Sn2Zn4AuCuCa2 (Amm2, orthorhombic); r2SCAN; bulk modulus B0: 68 GPa
V2ScLuO8 (I-4, tetragonal); PET-OMat-S (machine-learned potential); bulk modulus B0: 152 GPa
Y4CS3 (I4/mmm, tetragonal); PET-OMAD-S (machine-learned potential); bulk modulus B0: 94 GPa
FeGeF6 (R-3, rhombohedral); PBEsol; bulk modulus B0: 29 GPa
RbBrF (I4/mmm, tetragonal); PBEsol; bulk modulus B0: 22 GPa
magnesium metasilicate (P21/m, monoclinic); LDA; bulk modulus B0: 71 GPa; vs experiment: MgSiO3 (perovskite, Pnma): bulk modulus = 266 GPa (300 K)
HfAg3LiSe4 (P-43m, cubic); SevenNet-l3i5+D3(BJ) (machine-learned potential); bulk modulus B0: 32 GPa
TlIrBe4 (F-43m, cubic); PBEsol; bulk modulus B0: 166 GPa
NiRh2HgC (P4/mmm, tetragonal); MACE-MPA-0 (machine-learned potential); bulk modulus B0: 206 GPa
Zn2InAl2 (I4/mmm); PET-MAD-S 1.6 (machine-learned potential); bulk modulus B0: 63 GPa
Zn3Hg2CdS6 (Pmm2, orthorhombic); PBEsol; bulk modulus B0: 69 GPa
ordered KLaS0.5Se1.5 (P3m1, trigonal); PBEsol; bulk modulus B0: 35 GPa
chalcopyrite CuBS2; r2SCAN; bulk modulus B0: 123 GPa
ordered Cs0.5K0.5LiTe (P4mm, tetragonal); PET-OMat-S (machine-learned potential); bulk modulus B0: 14 GPa
Nb4CN (P-3m1, trigonal); HSE06; bulk modulus B0: 256 GPa
PbIn2Cl2Br2 (C2/m, monoclinic); r²SCAN+rVV10; bulk modulus B0: 18 GPa
PbRhZrLi (F-43m, cubic); BEEF-vdW; bulk modulus B0: 109 GPa
Bi3Al2Ga (Pmn21, orthorhombic); PBEsol; bulk modulus B0: 43 GPa
ZrTaSi2 (P21/m); PET-OMat-S (machine-learned potential); bulk modulus B0: 167 GPa
Al2CoFe (Fm-3m, cubic), at 10 GPa; PBEsol; bulk modulus B0: 236 GPa
Ru2WSi (P4/mmm, tetragonal); PET-MAD-S 1.6 (machine-learned potential); bulk modulus B0: 255 GPa
Al3Ti2 (Fdd2, orthorhombic); PBEsol; bulk modulus B0: 115 GPa
LiInP (P-3m1); PET-OMat-S (machine-learned potential); bulk modulus B0: 46 GPa
Pd2Nb (Immm, orthorhombic); PET-OMAD-S (machine-learned potential); bulk modulus B0: 203 GPa